DFT results

Zr3Fe4Si4 in Immm, (001) surface by r2SCAN → surface energy σ 2.08 J m-2
ZrSnO4 in I41/a, (001) surface by r2SCAN+rVV10 → surface energy σ 1.44 J m-2
Ca25Mg7O32 in Fmmm by r2SCAN0 → computed band gap 6.70 eV
Al4Fe3Tc2 in No. 164, (10-10) facet by r2SCAN → surface energy σ 2.07 J m-2